Computed values

1. hcp Ru(0001) / Si-terminated fluorite CoSi2(111) junction, bottom-up layer order, 16:9 surface-cell ratio, up to 2.1% applied strain, close-packed rows parallel: PBEsol + Landauer transport (remark: the same calculation in r2SCAN missed its lab check on sharp joins of pure metals; an idealized interface) RA 1.47 fΩ m², R̄ (incident from bottom Ru) 74.5 %, mean electron reflection probability for incidence from the upper CoSi2 49.9 %, area-normalised Landauer conductance, G/A 0.4224 ×10¹⁵ S/m²
2. amorphous Al2O3 with 7.2 OH per nm², reaction [C4H12NSi]* + Mo(MeCp)(CO)2(NO) → [C4H12NSi]Mo(MeCp)(CO)(NO)* + CO (Mo(MeCp)(CO)2(NO) = dicarbonyl(methylcyclopentadienyl)(nitrosyl)molybdenum) at a full inhibitor layer of bis(dimethylamino)dimethylsilane (bound by SiMe2(NMe2)2 + H* → SiC4H12N* + C2H7N; 1.8 per nm²), 1.11 nm² cell, gas at 10 Pa: transition-state theory on ωB97M-V//r2SCAN+rVV10 (remark: not checked against measurements; an unconfirmed saddle; one patch of a glass that a learned potential made; the slab has a lower form; with estimated vibrations) log10 of the net rate per site in s⁻¹ at 150 °C, for this reaction in the absence of competing ones -17.5, log10 of the net rate per site in s⁻¹ at 250 °C, for this reaction in the absence of competing ones -14.7, log10 of the net rate per site in s⁻¹ at 350 °C, for this reaction in the absence of competing ones -12.7
3. amorphous multicomponent oxide with In, Ga and Zn cations in a mole ratio of 1:3:2, In atom (neighbours O at 2.10, 2.12, 2.14, 2.16, 2.20 and 2.48 Å; nearest metal Ga at 2.93 Å; 4.51 Å from the defect) at an O vacancy (charge +1; the missing O was bonded to 1 Ga and 3 Zn; nearest metals Zn at 1.4 Å, Ga at 1.6 Å, Ga at 3.2 Å, Zn at 3.2 Å and Ga at 3.6 Å): HSE06 on r2SCAN geometries (remark: a learned potential made the glass; this form is never the stable one in HSE06) s-orbital spin population in the atom's PAW sphere 0.001 electrons, on-site p spin magnetisation within the PAW radius 0.000 electrons, nd↑ − nd↓ in the atom's PAW sphere 0.000 electrons
4. wurtzite GaN with Gd on 16.7% of the cation sites, (0001) film at +2% biaxial strain, one quasi-random Ga40Gd8N48 cell: PBEsol (remark: the same calculation in r2SCAN+rVV10 missed its lab check) ion-clamped dielectric constant perpendicular to c 6.57, ε∞,∥ 6.61
5. CH3CH(CH3)C(CH3)CH3(a) → CH3C(CH3)C(CH3)CH3(a) + H(a) on the Ru(10-15) facet: harmonic transition-state theory on rev-vdW-DF2 (remark: this method missed its lab check on barriers) log10 of the forward rate constant in s⁻¹ at 200 °C 13.0, log10 of the forward rate constant in s⁻¹ at 300 °C 13.1, log10 of the forward rate constant in s⁻¹ at 400 °C 13.1, log10(k_rev/s⁻¹) at 300 °C, per site at unit coverages 5.6
6. clean Mo(110), reaction Mo(CO)6 → Mo(CO)5* + CO* at a full inhibitor layer of butylphosphonic acid (bound by BuPO3H2 → PC4H10O3* + ½ H2; 5.9 per nm²), less one molecule per cell,, 1.54 nm² supercell, gas pressure 10 Pa: transition-state theory on r2SCAN+rVV10 (remark: not checked against measurements; from a constrained structure, not a true saddle; the reference layer relaxed to a lower form; with estimated vibrations) log10 of the frequency factor for reaction of the adsorbed molecule in s⁻¹ at 250 °C 9.0, log10 of the forward rate constant from the adsorbed state (s⁻¹) at 250 °C -57.3
7. a free-standing (101) film of 6 cation layers cut from tetragonal (P42/nmc) ZrO2, indexed on a 3.6 × 3.6 × 5.2 Å cell, bare, doped with 2 La for Zr and 1 O vacancy per 45 Å² cell, dopants in the second cation layer: r2SCAN on r2SCAN+rVV10 geometries (remark: not checked against measurements; the doped film is only metastable) dopant solution energy (source: hexagonal La2O3, sink: monoclinic ZrO2) -0.304 eV per La, Δ(E_vac,near − E_vac,far) on doping (faces near to and far from the dopants) -1.24 eV
8. Au2Al (Pnma), structure optimized with r2SCAN, axes chosen so that c > a > b: r2SCAN average Fermi velocity 11.0 ×10⁵ m/s